DFT results

[SevenNet-l3i5 (machine-learned potential)] PbMnC2O6 (No. 166): C11 = 138.7 GPa, C12 = 75.42 GPa, C13 = 44.34 GPa, C33 = 86.82 GPa, C44 = -4.59 GPa
[SevenNet-l3i5 (machine-learned potential)] Sr2ZnF6 (No. 139): C11 = 135.9 GPa, C12 = 27.59 GPa, C13 = 51.49 GPa, C33 = 69.36 GPa, C44 = -16.58 GPa
[PET-MAD-S 1.6 (machine-learned potential)] Zn8Ge (I4/mmm) (remark: doubtful: the cell is unstable against strain in DFT): C11 = 86.06 GPa, C12 = 88.71 GPa, C13 = 42.22 GPa, C33 = 126.9 GPa, C44 = -0.83 GPa
[SevenNet-l3i5 (machine-learned potential)] TaNb6 (No. 139): C11 = 228.4 GPa, C12 = 154.0 GPa, C13 = 154.2 GPa, C33 = 231.1 GPa, C44 = -1.19 GPa
[DFT-PBEsol] Co2FePd (No. 129): C11 = 304.7 GPa, C12 = 158.9 GPa, C13 = 188.7 GPa, C33 = 266.6 GPa, C44 = 132.6 GPa, ν_VRH = 0.318
[MACE-MPA-0 (machine-learned potential)] MnAuCoGe (No. 216) (remark: doubtful: the cell is unstable against strain in DFT): C11 = 106.7 GPa, C12 = 151.1 GPa, C44 = 31.40 GPa
[SevenNet-0 (machine-learned potential)] CaB2O3F2 (No. 157): C11 = 211.9 GPa, C12 = 79.50 GPa, C13 = 6.14 GPa, C33 = 102.2 GPa, C44 = -16.24 GPa
[PET-MAD-S 1.6 (machine-learned potential)] Cu6Pb (No. 166): C11 = 174.4 GPa, C12 = 90.79 GPa, C13 = 69.19 GPa, C33 = 81.59 GPa, C44 = 22.20 GPa
[DFT-r2SCAN] NbCu2Co (No. 123) (remark: doubtful: the cell is unstable against strain in DFT): C11 = 217.7 GPa, C12 = 256.2 GPa, C13 = 129.3 GPa, C33 = 255.5 GPa, C44 = 40.42 GPa
[SevenNet-l3i5 (machine-learned potential)] Sn2N2Se (No. 194) (remark: doubtful: the cell is unstable against strain in DFT): C11 = 108.2 GPa, C12 = 176.4 GPa, C13 = 83.28 GPa, C33 = 168.0 GPa, C44 = -8.82 GPa
[DFT-PBEsol] Ba2ZnSeO6 (No. 225): C11 = 173.0 GPa, C12 = 111.9 GPa, C44 = 94.93 GPa
[DFT-r2SCAN] BePb3S4 (P-43m) (remark: doubtful: the cell is unstable against strain in DFT): C11 = 55.10 GPa, C12 = 44.37 GPa, C44 = -45.52 GPa
[PET-OMat-S (machine-learned potential)] Hf2ZrVO8 (No. 111): C11 = 361.0 GPa, C12 = 140.0 GPa, C13 = 128.0 GPa, C33 = 358.9 GPa, C44 = -60.31 GPa
[MACE-MPA-0 (machine-learned potential)] ordered Ta3Ga0.5Al0.5 (No. 187): C11 = -139.5 GPa, C12 = 581.8 GPa, C13 = 128.5 GPa, C33 = 307.4 GPa, C44 = 22.00 GPa
[PET-OMat-S (machine-learned potential)] PtCu6In (No. 187): C11 = 136.3 GPa, C12 = 162.4 GPa, C13 = 97.99 GPa, C33 = 218.4 GPa, C44 = 26.63 GPa
[PET-OMat-S (machine-learned potential)] NbMo2Ni (R-3m): C11 = 178.4 GPa, C12 = 311.1 GPa, C13 = 104.4 GPa, C33 = 361.4 GPa, C44 = -25.70 GPa
[PET-OMAD-S (machine-learned potential)] Ir2GeB2 (No. 139): C11 = 219.0 GPa, C12 = 305.4 GPa, C13 = 188.3 GPa, C33 = 358.0 GPa, C44 = 121.7 GPa
[SevenNet-l3i5 (machine-learned potential)] In2GeO (I-42d): C11 = 44.57 GPa, C12 = 49.53 GPa, C13 = 41.88 GPa, C33 = 67.44 GPa, C44 = 12.95 GPa
[MACE-MPA-0 (machine-learned potential)] LaAlAs2O6 (R-3): C11 = 199.9 GPa, C12 = 115.0 GPa, C13 = 45.47 GPa, C33 = 184.7 GPa, C44 = -6.79 GPa
[PET-MAD-S 1.6+D3(BJ) (machine-learned potential)] LuClAt2 (R3m): C11 = 37.71 GPa, C12 = 55.03 GPa, C13 = 8.33 GPa, C33 = 24.05 GPa, C44 = 7.07 GPa
[PET-OMat-S (machine-learned potential)] MgSn3N (No. 221): C11 = 39.91 GPa, C12 = 59.03 GPa, C44 = -7.58 GPa
[PET-MAD-S 1.6 (machine-learned potential)] WGaF6 (No. 216): C11 = 6.48 GPa, C12 = 10.04 GPa, C44 = -5.53 GPa
[DFT-HSE06] Co2NiGe (No. 123) (remark: doubtful): C11 = 177.3 GPa, C12 = 187.8 GPa, C13 = 98.07 GPa, C33 = 253.0 GPa, C44 = 75.15 GPa
[PET-MAD-S 1.6 (machine-learned potential)] SrInAlF6 (No. 149), in the CaInAlF6 lattice: C11 = 62.81 GPa, C12 = 80.08 GPa, C13 = 35.55 GPa, C33 = 40.87 GPa, C44 = 10.30 GPa
[PET-OMAD-S (machine-learned potential)] Ta6GaSi (No. 187): C11 = 153.4 GPa, C12 = 279.1 GPa, C13 = 94.08 GPa, C33 = 326.2 GPa, C44 = 46.95 GPa
[PET-OMat-S (machine-learned potential)] Ti8Ir (I4/mmm): C11 = -3.98 GPa, C12 = 246.6 GPa, C13 = 104.3 GPa, C33 = 145.2 GPa, C44 = 38.97 GPa
[DFT-r2SCAN] NaBaCdAs (No. 129), in the NaBaCdSb lattice: C11 = 8.80 GPa, C12 = 33.42 GPa, C13 = 7.48 GPa, C33 = 19.45 GPa, C44 = 4.35 GPa
[r²SCAN+D3(BJ)] SrBi2O4 (No. 166): C11 = 123.5 GPa, C12 = 102.3 GPa, C13 = 22.45 GPa, C33 = 51.64 GPa, C44 = -3.01 GPa
[DFT-r2SCAN] rock salt CuH (remark: doubtful: the k-mesh, or the interpolation on it, may be too coarse): C11 = 140.3 GPa, C12 = 148.2 GPa, C44 = 54.74 GPa
[PET-MAD-S 1.6 (machine-learned potential)] In2B3P2Sb3 (No. 160): C11 = 118.0 GPa, C12 = 40.32 GPa, C13 = 21.55 GPa, C33 = 54.58 GPa, C44 = -6.56 GPa
[PET-MAD-S 1.6+D3(BJ) (machine-learned potential)] SrCuTeF (P4/nmm) (remark: doubtful: the cell is unstable against strain in DFT): C11 = 114.1 GPa, C12 = 30.48 GPa, C13 = 45.37 GPa, C33 = 66.51 GPa, C44 = -23.59 GPa
[PET-OMAD-S (machine-learned potential)] SrPt2AlGe (No. 129): C11 = 134.7 GPa, C12 = 61.71 GPa, C13 = 97.38 GPa, C33 = 151.3 GPa, C44 = 46.23 GPa